Computed values

With LAK on r2SCAN geometries, we obtain for an O atom (neighbours Ga at 1.84 Å (which has 3 O), Ga at 1.84 Å (4 O), Zn at 2.03 Å (4 O); 3.35 Å from the defect) at an O vacancy holding one H (charge 0; as H on metal; the missing O was bonded to 3 Ga; nearest metals Ga at 1.6 Å, Ga at 2.0 Å, Ga at 2.1 Å, Zn at 3.2 Å and Zn at 3.3 Å) in a-Ga-Zn-O (cation ratio Ga:Zn = 1:1) (remark: not checked against measurements; a learned potential made the glass; it may ionize in a larger cell; this form is never the stable one in HSE06) an A_iso(¹⁷O) of -70.9 MHz, a ¹⁷O hyperfine coupling Axx (smallest-magnitude principal value) of -59.4 MHz, a ¹⁷O hyperfine principal value (intermediate in magnitude) of -59.7 MHz and a largest-magnitude principal component of the oxygen-17 hyperfine interaction of -93.7 MHz.

Calculations on an O atom (neighbours Ga at 1.83 Å (which has 4 O), Ga at 1.83 Å (3 O), Zn at 1.99 Å (4 O); 3.3 Å from the defect) at an O vacancy (charge +1; the missing O was bonded to 2 Ga and 1 Zn; nearest metals Ga at 1.8 Å, Zn at 1.9 Å, Ga at 2.2 Å, Ga at 2.7 Å and Zn at 3.3 Å) in a-Ga-Zn-O (cation ratio Ga:Zn = 2:1) with LAK on r2SCAN geometries (remark: not checked against measurements; a learned potential made the glass; this form is never the stable one in HSE06) yield an A_iso(¹⁷O) of -52.7 MHz, a ¹⁷O hyperfine coupling Axx (smallest-magnitude principal value) of -41.6 MHz, a ¹⁷O hyperfine principal value (intermediate in magnitude) of -42.0 MHz and a largest-magnitude principal component of the oxygen-17 hyperfine interaction of -74.7 MHz.

Calculations on an O atom (neighbours Ga at 1.79 Å (which has 3 O), Ga at 1.84 Å (5 O), Ga at 2.22 Å (5 O); 4.27 Å from the defect) at an O vacancy holding one H (charge 0; as H on metal; the missing O was bonded to 4 Ga; nearest metals Ga at 1.9 Å, Ga at 2.1 Å, Ga at 2.5 Å, Ga at 2.5 Å and Ga at 2.6 Å) in amorphous In-Ga oxide (In:Ga = 1:5) with HSE06 on r2SCAN geometries (remark: not checked against measurements; a learned potential made the glass; it may ionize in a larger cell; this form is never the stable one in HSE06) yield an A_iso(¹⁷O) of -75.9 MHz, a ¹⁷O hyperfine coupling Axx (smallest-magnitude principal value) of -66.2 MHz, a ¹⁷O hyperfine principal value (intermediate in magnitude) of -66.7 MHz and a largest-magnitude principal component of the oxygen-17 hyperfine interaction of -94.7 MHz.

With r2SCAN, we obtain for an O atom (neighbours Zn at 1.95 Å (which has 5 O), Ga at 2.06 Å (5 O), In at 2.10 Å (5 O), In at 2.21 Å (6 O); 2.57 Å from the defect) at an O vacancy with one H 2.9 Å away (charge 0; as H on metal; the missing O was bonded to 3 In and 1 Ga; the metals nearest to the vacant site are In at 1.8 Å, In at 2.2 Å, Ga at 2.2 Å, In at 3.4 Å and In at 3.6 Å) in amorphous InGaZnO4 (remark: not checked against measurements; a learned potential made the glass; it may ionize in a larger cell; this form is never the stable one in HSE06) an A_iso(¹⁷O) of -30.3 MHz, a ¹⁷O hyperfine coupling Axx (smallest-magnitude principal value) of -20.6 MHz, a ¹⁷O hyperfine principal value (intermediate in magnitude) of -21.1 MHz and a largest-magnitude principal component of the oxygen-17 hyperfine interaction of -49.2 MHz.

With LAK on r2SCAN geometries, we obtain for an O atom (neighbours Zn at 1.96 Å (which has 4 O), In at 2.06 Å (3 O), In at 2.06 Å (4 O); 4.24 Å from the defect) at an O vacancy holding one H (charge 0; as H on metal; the missing O was bonded to 1 Ga and 2 Zn; nearest metals Ga at 1.9 Å, Zn at 2.0 Å, Zn at 2.3 Å, In at 2.8 Å and Zn at 3.5 Å) in amorphous indium gallium zinc oxide with an atomic ratio of In:Ga:Zn = 1:1:4 (remark: not checked against measurements; a learned potential made the glass; it may ionize in a larger cell; this form is never the stable one in HSE06) an A_iso(¹⁷O) of -66.0 MHz, a ¹⁷O hyperfine coupling Axx (smallest-magnitude principal value) of -49.0 MHz, a ¹⁷O hyperfine principal value (intermediate in magnitude) of -49.0 MHz and a largest-magnitude principal component of the oxygen-17 hyperfine interaction of -101 MHz.

With HSE06 on r2SCAN geometries, we obtain for an O atom (neighbours Ga at 1.83 Å (which has 3 O), Ga at 1.89 Å (3 O), Ga at 2.01 Å (6 O); 2.16 Å from the defect) at an O vacancy with one H 2.9 Å away (charge 0; as H on metal; the missing O was bonded to 3 Ga; the metals nearest to the vacant site are Ga at 1.4 Å, Ga at 1.8 Å, Ga at 2.6 Å, Ga at 3.4 Å and Ga at 3.5 Å) in amorphous Ga₂O₃ (a-Ga₂O₃) (remark: not checked against measurements; a learned potential made the glass; this form is never the stable one in HSE06) an A_iso(¹⁷O) of -42.2 MHz, a ¹⁷O hyperfine coupling Axx (smallest-magnitude principal value) of -28.7 MHz, a ¹⁷O hyperfine principal value (intermediate in magnitude) of -29.1 MHz and a largest-magnitude principal component of the oxygen-17 hyperfine interaction of -68.8 MHz.

Calculations on an O atom (neighbours Ga at 1.79 Å (which has 3 O), Ga at 1.82 Å (4 O), Zn at 2.08 Å (5 O); 3.11 Å from the defect) at an O vacancy with one H 2.2 Å away (charge 0; as H on metal; the missing O was bonded to 2 Ga and 1 Zn; the metals nearest to the vacant site are Ga at 1.8 Å, Ga at 2.0 Å, Zn at 2.4 Å, Ga at 3.1 Å and Ga at 3.1 Å) in amorphous Ga-Zn oxide (Ga:Zn = 5:1) with HSE06 on r2SCAN geometries (remark: not checked against measurements; a learned potential made the glass; this form is never the stable one in HSE06) yield an A_iso(¹⁷O) of -8.7 MHz, a ¹⁷O hyperfine coupling Axx (smallest-magnitude principal value) of 3.3 MHz, a ¹⁷O hyperfine principal value (intermediate in magnitude) of 3.8 MHz and a largest-magnitude principal component of the oxygen-17 hyperfine interaction of -33.0 MHz.

With r2SCAN, we obtain for an O atom (neighbours Ga at 1.79 Å (which has 3 O), Zn at 1.91 Å (4 O), In at 2.15 Å (5 O); 2.91 Å from the defect) at an O vacancy with one H 3.8 Å away (charge 0; as H on metal; the missing O was bonded to 2 In and 1 Zn; the metals nearest to the vacant site are Zn at 1.6 Å, Ga at 1.8 Å, Zn at 2.2 Å, Zn at 3.1 Å and In at 3.1 Å) in amorphous In-Ga-Zn oxide (In:Ga:Zn = 2:1:2) (remark: not checked against measurements; a learned potential made the glass; this form is never the stable one in HSE06) an A_iso(¹⁷O) of -43.2 MHz, a ¹⁷O hyperfine coupling Axx (smallest-magnitude principal value) of -30.2 MHz, a ¹⁷O hyperfine principal value (intermediate in magnitude) of -30.5 MHz and a largest-magnitude principal component of the oxygen-17 hyperfine interaction of -68.9 MHz.